Simulation summary

hexagonal BaPt₅ (space group No. 191), (202̄1) slab by r2SCAN meta-GGA → surface energy 1.46 J/m²
tetragonal O₄ScTa (space group No. 119) by a fit to the RPA's screening (on r²SCAN's bands) → inverse range of the screening 1.37 Å⁻¹
tetragonal Ir₂Ta (space group No. 141), spin-orbit: if heavy by the Boltzmann equation for a metal (r²SCAN, scaled by Ziman's formula, with PBEsol's spin-orbit correction) → phonon-limited resistivity at 77 K by Ziman's formula in r2SCAN, with any correction for spin-orbit coupling 6.13 μΩ cm
hexagonal PW (space group No. 187), spin-orbit: if heavy by Ziman's formula (on r²SCAN's electron-phonon coupling, with PBEsol's spin-orbit correction) → rise of the phonon-limited resistivity with temperature at 300 K in r2SCAN, with any correction for spin-orbit coupling 0.392 % per K
triclinic IrMg₂O₆Tc (space group No. 2) by r2SCAN meta-GGA → net moment 0.00 μB per atom
KPt2Be2 (space group I4/mmm) by r2SCAN meta-GGA → energy of formation -0.43 eV per atom
orthorhombic S₆Sb₃Y (space group No. 31) by r2SCAN meta-GGA → shear modulus 15 GPa, Young's modulus 36 GPa
monoclinic AlAu₃CuGa₃Te₈ (space group No. 3) by r²SCAN+rVV10 → energy of formation -0.26 eV per atom